According to r2SCAN, tetragonal Sc3Ru2Al (P4/mmm, tetragonal) has a formation energy per atom of -0.6 eV per atom.